Task: estimate the DFT-LDA result for Zr2VAl3 in No. 166 (↑↓↑↓ spin stacking of (0001) planes).
Answer: near-Fermi-level density of states (DOS, window half-width ≈ 0.4 eV) 0.805 states/eV per atom and largest atomic spin magnetic moment 1.527 μ_B

Task: estimate the DFT (r2SCAN) result for Cr3AgSe8 in No. 12 (ferromagnetic configuration).
Answer: near-Fermi-level density of states (DOS, window half-width ≈ 0.4 eV) 0.392 states/eV per atom, DOS spin polarization near EF 49.77 % and largest atomic spin magnetic moment 3.144 μ_B

Task: estimate the MN15-L result for Ta2TiSi3C6 in P3m1.
Answer: near-Fermi-level density of states (DOS, window half-width ≈ 0.4 eV) 0.293 states/eV per atom

Q: What does HISS give for BaCuCrAs2 in No. 119 (uud state)?
A: The near-Fermi-level density of states (DOS, window half-width ≈ 0.4 eV) is 0.255 states/eV per atom, the DOS spin polarization near EF is 26.51 % and the largest atomic spin magnetic moment is 3.478 μ_B.

Q: What does DFT (PBEsol) give for SnHg2Mg3Se6 in C2?
A: The near-Fermi-level density of states (DOS, window half-width ≈ 0.4 eV) is 0.135 states/eV per atom.

Task: estimate the PBEsol+SOC result for CeAs5 in No. 11 (at a pressure of 4.5 GPa).
Answer: near-Fermi-level density of states (DOS, window half-width ≈ 0.4 eV) 1.372 states/eV per atom, largest atomic spin magnetic moment 0.113 μ_B and magnitude of the largest atomic orbital magnetic moment 0.098 μ_B

Task: estimate the DFT (r2SCAN) result for Hf3Ta2SbN6 in P3m1.
Answer: near-Fermi-level density of states (DOS, window half-width ≈ 0.4 eV) 0.184 states/eV per atom

Task: estimate the MVS result for HfFe4Al8 in No. 139 (at a pressure of 5 GPa).
Answer: near-Fermi-level density of states (DOS, window half-width ≈ 0.4 eV) 0.473 states/eV per atom, DOS spin polarization near EF -33.48 % and largest atomic spin magnetic moment 2.160 μ_B

Q: What does v2-sregTM give for Ba2Nb5O9 in P4/mmm?
A: The near-Fermi-level density of states (DOS, window half-width ≈ 0.4 eV) is 0.198 states/eV per atom.

Task: estimate the hybrid DFT (HSE06) result for V4WCr3N4 in No. 38.
Answer: near-Fermi-level density of states (DOS, window half-width ≈ 0.4 eV) 0.340 states/eV per atom

Task: estimate the MVS result for Mn2AlGaGe2 in Imma (no spin).
Answer: near-Fermi-level density of states (DOS, window half-width ≈ 0.4 eV) 0.958 states/eV per atom

Task: estimate the DFT (PBEsol) result for Fe2Co5Ni5 in No. 12 (ε_biax = +0.5% in the (010) plane).
Answer: near-Fermi-level density of states (DOS, window half-width ≈ 0.4 eV) 1.060 states/eV per atom, DOS spin polarization near EF -56.75 %, largest atomic spin magnetic moment 2.661 μ_B, strain-induced change in total energy 0.448 meV per atom and average of the two in-plane principal stresses (tension taken as positive) 1.382 GPa

Task: estimate the DFT (PBEsol) result for Ba2MnSe4 in No. 69 (-2% [100] uniaxial strain) (remark: not the ground state; doubtful: the average over energy may be far from the value at the Fermi level itself, and can even change the other way).
Answer: near-Fermi-level density of states (DOS, window half-width ≈ 0.4 eV) 0.576 states/eV per atom

Task: estimate the DFT (PBEsol) result for dizirconium carbide in No. 62.
Answer: near-Fermi-level density of states (DOS, window half-width ≈ 0.4 eV) 0.670 states/eV per atom

Task: estimate the DFT (PBEsol) result for Co2RuNiCu3 in No. 38.
Answer: near-Fermi-level density of states (DOS, window half-width ≈ 0.4 eV) 1.155 states/eV per atom, DOS spin polarization near EF -4.45 % and largest atomic spin magnetic moment 1.435 μ_B

Q: What does SOGGA give for MgMn2Pt9 in No. 123?
A: The near-Fermi-level density of states (DOS, window half-width ≈ 0.4 eV) is 0.772 states/eV per atom, the DOS spin polarization near EF is 22.37 % and the largest atomic spin magnetic moment is 3.613 μ_B.

Task: estimate the hybrid DFT (HSE06) result for Sc8Pt4Cu2ZnCd in No. 10 (-2.4% biaxial strain in (001), no Poisson relaxation).
Answer: near-Fermi-level density of states (DOS, window half-width ≈ 0.4 eV) 0.446 states/eV per atom, strain-induced change in total energy 18.47 meV per atom and average of the two in-plane principal stresses (tension taken as positive) -7.248 GPa

Q: What does DFT (PBEsol) give for FeBi2 in I4/mcm (spins up-down-up-down)?
A: The near-Fermi-level density of states (DOS, window half-width ≈ 0.4 eV) is 1.157 states/eV per atom and the largest atomic spin magnetic moment is 2.307 μ_B.

Q: What does DFT (r2SCAN) give for WNb10 in C2/m?
A: The near-Fermi-level density of states (DOS, window half-width ≈ 0.4 eV) is 1.257 states/eV per atom.

Q: What does r²SCAN+rVV10 give for Nb2SnReSe8 in No. 8 (remark: doubtful: the average over energy may be far from the value at the Fermi level itself, and can even change the other way)?
A: The near-Fermi-level density of states (DOS, window half-width ≈ 0.4 eV) is 0.329 states/eV per atom.

Task: estimate the DFT (PBEsol) result for Ba2Mg4Au2ZnCd in No. 99 (remark: doubtful).
Answer: near-Fermi-level density of states (DOS, window half-width ≈ 0.4 eV) 0.585 states/eV per atom

Task: estimate the rev-vdW-DF2 result for ZrPt3S4Se4 in P3m1 (at 1 GPa).
Answer: near-Fermi-level density of states (DOS, window half-width ≈ 0.4 eV) 0.228 states/eV per atom

Q: What does r²SCAN+D3(BJ) give for C24H12Cl4N4O2S8 in No. 2 (at a pressure of 6 GPa)?
A: The near-Fermi-level density of states (DOS, window half-width ≈ 0.4 eV) is 0.065 states/eV per atom.

Q: What does DFT (r2SCAN) give for Ta4CoNi in No. 22?
A: The near-Fermi-level density of states (DOS, window half-width ≈ 0.4 eV) is 0.845 states/eV per atom and the energy per atom referenced to the Cmme atomic arrangement is -2.807 meV per atom.

Q: What does DFT (PBEsol) give for TiAlN2 in No. 156?
A: The near-Fermi-level density of states (DOS, window half-width ≈ 0.4 eV) is 0.473 states/eV per atom.

Q: What does r²SCAN+D3(BJ) give for LaAg3O4 in No. 223 (lattice parameters set to LaCu3O4 values)?
A: The near-Fermi-level density of states (DOS, window half-width ≈ 0.4 eV) is 0.288 states/eV per atom.

Task: estimate the GFN1-xTB (tight binding) result for Zr4S5Se2Te in No. 156 (at a pressure of 4 GPa) (remark: doubtful: it relaxed to a cell whose proportions differ from the given one's by over 8%).
Answer: near-Fermi-level density of states (DOS, window half-width ≈ 0.4 eV) 0.886 states/eV per atom

Q: What does DFT (r2SCAN) give for Ni5Co2SiGe3 in No. 156 ([1-100], [11-20] shear strain component = +3.6%)?
A: The near-Fermi-level density of states (DOS, window half-width ≈ 0.4 eV) is 0.640 states/eV per atom, the strain-induced change in total energy is 2.978 meV per atom and the τ is 2.246 GPa.

Task: estimate the DFT (PBEsol) result for CePd2Al3In5 in No. 8 (ε_biax = +1.5% in the (100) plane) (remark: doubtful).
Answer: near-Fermi-level density of states (DOS, window half-width ≈ 0.4 eV) 0.925 states/eV per atom

Q: What does LAK give for Ti4In2Sn5Ge in No. 8?
A: The near-Fermi-level density of states (DOS, window half-width ≈ 0.4 eV) is 0.440 states/eV per atom.

Q: What does r²SCAN+D3(BJ) give for V2Pt3S4Se6 in P3m1 (-1.5% biaxial strain in the (0001) plane)?
A: The near-Fermi-level density of states (DOS, window half-width ≈ 0.4 eV) is 0.418 states/eV per atom, the DOS spin polarization near EF is 65.68 %, the largest atomic spin magnetic moment is 1.433 μ_B, the strain-induced change in total energy is 3.550 meV per atom and the average of the two in-plane principal stresses (tension taken as positive) is -2.002 GPa.

Task: estimate the DFT (PBEsol) result for Ca4FeNi2C5 in No. 12 (ε_biax = +1.5% in the (001) plane) (remark: not the ground state).
Answer: near-Fermi-level density of states (DOS, window half-width ≈ 0.4 eV) 0.435 states/eV per atom, DOS spin polarization near EF -49.84 %, largest atomic spin magnetic moment 1.694 μ_B, strain-induced change in total energy 2.053 meV per atom and average of the two in-plane principal stresses (tension taken as positive) 1.512 GPa